Calculations on the reaction [C2H5S]* + HfCp(NMe2)3 → NMe2* + [C2H5S]Hf(C5H5)(NMe2)2 (HfCp(NMe2)3 = (cyclopentadienyl)tris(dimethylamido)hafnium) at a full inhibitor layer of ethanethiol (bound by EtSH + OH* → C2H5S* + H2O; 3.3 per nm²) on amorphous HfO2 with 6.7 OH per nm² (1.19 nm² cell) with HSE06-D3(BJ)//r2SCAN+rVV10 (remark: not checked against measurements; one patch of a glass that a learned potential made; the separated products may be too high) yield an E(separated products) − E(separated reactants) of 0.07 eV. With PBE0-D3(BJ)//ωB97X-D3(BJ), we obtain for the gas-phase dissociative ionization e⁻ + TaF4(OSiMe3) → TaF3(OSiMe3)⁺ + F + 2 e⁻ (remark: not checked against measurements) a reaction threshold energy from thermochemistry at 0 K of 12.24 eV. With LAK + Boltzmann transport with a constant mean free path, we obtain for ZrTe (zirconium monotelluride) [P$\bar{6}$m2] (after r2SCAN structural relaxation) (remark: the same calculation in r2SCAN missed its lab check; its Fermi surface is small, so slight doping could change this greatly) an apparent carrier concentration from the magnitude of the mean Hall coefficient at 295 K of 0.0611 ×10²² cm⁻³ and a 295 K Hall mobility per nm of MFP of 6.48 cm² V⁻¹ s⁻¹. With RPBE//rev-vdW-DF2, we obtain for the CH$_{2}$CCH/Rh(211) adsorption system (remark: the same calculation in rev-vdW-DF2 missed its lab check) a formation energy referenced to gas-phase CH$_{4}$ and H$_{2}$ of 3.57 eV. Calculations on the transition state in the aqueous oxidation of the Si-Si bond of SiH(SiH3)2-SiH3 (a cluster model of silicon) by HOCl (3 further explicit waters, etchant at 1 mol/L, one-step oxidation; at this point: 2 Si-O bonds form, Si-Si breaks and O-Cl breaks) with B3LYP-D4/C-PCM yield a r(Si–Si_leaving) of 2.430 Å, a magnitude of the imaginary wavenumber of 340 cm-1, an internuclear distance of the nascent Si–O bond of 2.715 Å and a bond angle between the attacking and departing groups of 42 degrees. With HSE06 (partly with r2SCAN force constants) + T-matrix and Boltzmann transport, we obtain for As on Mg's site in MgO [Fm-3m] (charge +3, no free-carrier scattering, 1e20 defects/cm³, 300 K, relaxation-time approximation) (remark: the same calculation in r2SCAN missed its lab check on dopants that give free carriers; the defect's scattering is probably a little low) a phonon frequency at 50% cumulative lattice thermal conductivity of 5.5 THz and a phonon mean free path (MFP) at which cumulative κ reaches 50% of the total of 32 nm. Calculations on gaseous SF4 (name: sulfur tetrafluoride) with ωB97M-V//ωB97X-D3(BJ) yield a weight of F-centered 2p orbitals in the vertical-ionization hole orbital of 59 %, a weight of S-centered 3p orbitals in the vertical-ionization hole orbital of 19 %, a weight of S-centered 3s orbitals in the vertical-ionization hole orbital of 19 % and a root-mean-square (RMS) radius of the orbital from which the electron is removed in vertical ionization of 1.6 Å. With RPBE//r2SCAN+rVV10, we obtain for the reaction AlCH3(g) + H* → AlH(CH3)* (insertion in a surface bond) at a surface C atom on H-terminated 4H-SiC(000$\bar{1}$) (surface cell area 0.98 nm²) (remark: not checked against measurements) an activation energy with respect to the adsorbed reactant of 1.89 eV, an apparent activation energy (TS relative to the separated reactants) of 2.02 eV, a reverse activation energy of 3.07 eV and a max(E$_{j}$ − E$_{i}$) over all states i and later states j of the reaction path of 2.02 eV. Calculations on an extra In atom in amorphous fluorosilicate glass (SiOF) with 7% F (cell average, taking the minimum-energy configuration from each cell) with DFT-r2SCAN (remark: not checked against measurements; the glass is a bond-switching model) yield a (+1/0) defect level above the top of the valence band of 5.15 eV. Calculations on TiO$_{2}$:Ta,N (rutile, 2 Ta_Ti + 2 N_O in 8 f.u.) (most stable ordering identified (P1), optimized at zero stress, undistorted rutile axes labeled so that a ≤ b) with DFT (LDA) (remark: not checked against measurements; undoped rutile TiO2 comes out much too soft; includes local shifts around the defects) yield a polar displacement parallel to a averaged over titanium sites of 0.026 Å, an average Ti polar off-centering along b of 0.014 Å, a mean Ti polar displacement ⟨u$_{c}$⟩ of 0.044 Å and a P$_{ionic}$ from formal oxidation states of 8.0 μC cm⁻². Calculations on the elementary step SiFN(CH$_{3}$)$_{2}$* → SiN(CH$_{3}$)$_{2}$* + F* on Si-terminated MoSi$_{2}$(10$\bar{1}$1) (hexagonal phase) with optB88-vdW//rev-vdW-DF2 (remark: the same calculation in rev-vdW-DF2 missed its lab check) yield an energy barrier for the surface reaction from the adsorbed initial state of 0.81 eV. With PBE0-D3(BJ)//ωB97X-D3(BJ), we obtain for the gas-phase ion-pair formation e⁻ + SiMe2(NH2) → SiMe(NH2)⁺ + CH3⁻ + e⁻ (remark: not checked against measurements) a reaction threshold energy from thermochemistry at 0 K of 10.03 eV. With r2SCAN molecular dynamics, we obtain for the recoil ejection of Cl from the surface of H-terminated Si(100)-(2×1) (initially one H per dimer atom) with 1.7 H atoms per nm² replaced by Cl (single recoil event of 5.013 eV, outermost Cl knocked outward at 0° to the surface normal, 1 Cl-Si bond to the substrate, 1.18 nm² supercell at 0 K) a mag. moment on the Cl (atomic spheres, 10.18 fs) of 0.00 μB, a mag. moment on the Cl (atomic spheres, 22.52 fs) of 0.00 μB, a mag. moment on the Cl (atomic spheres, 35.72 fs) of 0.00 μB, a mag. moment on the Cl (atomic spheres, 55.52 fs) of 0.35 μB and a mag. moment on the Cl (atomic spheres, 77.52 fs) of 0.46 μB. With r2SCAN+rVV10, we obtain for wurtzite AlN with 25% Y on the cation sublattice (stress-free, Al$_{36}$Y$_{12}$N$_{48}$ SQS supercell, one configuration) (remark: this method missed its lab check) a squared thickness-mode coupling factor k_t² of 11.2 %. With DFT-r2SCAN, we obtain for a CuInP2S6-type monolayer of CuInP2S6 (at -1% biaxial strain, relaxed from a polar start, dipole pointing up) (remark: the same calculation in r2SCAN+rVV10 missed its lab check) a height of the mobile cation above the layer's middle of 1.391 Å. Calculations on the gas-phase ion-pair formation e⁻ + InH2(SiMe3) → InH2⁻ + SiMe3⁺ + e⁻ with r2SCAN-D4//ωB97X-D3(BJ) (remark: not checked against measurements) yield a reaction threshold energy from thermochemistry at 0 K of 7.44 eV.